First-principles data

NaCuAs in P6_3/mmc, #194, zirconium-for-sodium substitution (Zr_{Na}), sublattice concentration 1/8 / PBEsol (remark: doubtful: it includes the strain energy of another functional's geometry) / energy of substitution -2.06 eV
alpha-MoSi2 in I4/mmm, (110) surface, 13.5 Å film / r2SCAN / E_vac − EF 4.10 eV [expt.: MoSi2 (I4/mmm): work function = 4.5 eV (approximate mid-value of reported values)]
fcc Cu, neutral interstitial hydrogen (H_{i}), pure-element reservoirs, 27-atom supercell / PBE / E_f 0.46 eV
GdScO3 in Pnma, #62 / r2SCAN / maximum local spin moment 6.854 Bohr magnetons
Sn3S2Se4 in Cm, #8, two-dimensional crystal, 2L / optB88-vdW (remark: doubtful) / IP 6.10 eV
Pb6S5Se in C2/m, #12, (100) slab, t_film = 12.8 Å / LAK / IP 4.70 eV
BaSrCaMoO6 in F-43m / PET-OMAD-S (machine-learned potential) / volume 14.2 Å³/atom
ordered PbZr0.5Ti0.5O3 in Amm2, #38 / MACE-MPA-0 (machine-learned potential) (remark: without LO-TO splitting) / highest-frequency Γ mode without LO–TO splitting 786 cm⁻¹